## orthorhombic VSbO5 (space group Amm2, No. 38)
DFT-LDA results
remark: without LO-TO splitting
highest optical phonon frequency at Γ: 971 cm-1

## tetragonal CdHgSe2 (space group P-4m2, No. 115), constrained to the ZnHgSe2 lattice
GGA-PBE results
remark: without LO-TO splitting
highest optical phonon frequency at Γ: 207 cm-1

## tetragonal ZrHfO4 (space group I-4m2, No. 119), (001)-plane biaxial strain: -1.5%
GGA-PBEsol results
remark: without LO-TO splitting
highest optical phonon frequency at Γ: 673 cm-1

## Ta4NbC5 (space group R-3m)
PET-OMat-S (machine-learned potential) results
remark: without LO-TO splitting
highest optical phonon frequency at Γ: 638 cm-1

## CdMnZnSe3 (space group Imm2)
PET-OMat-S (machine-learned potential) results
remark: not the ground state; without LO-TO splitting
highest optical phonon frequency at Γ: 214 cm-1

## CoBrCl, ultrathin sheet
MACE-MPA-0 (machine-learned potential) results
remark: without LO-TO splitting
highest optical phonon frequency at Γ: 197 cm-1

## orthorhombic TiSi (space group Cmmm, No. 65), uniaxial [001] strain of -3%
PET-OMAD-S (machine-learned potential) results
remark: without LO-TO splitting
highest optical phonon frequency at Γ: 389 cm-1

## trigonal Cd3ZnSe4 (space group P3m1, No. 156)
PET-OMat-S (machine-learned potential) results
remark: without LO-TO splitting
highest optical phonon frequency at Γ: 208 cm-1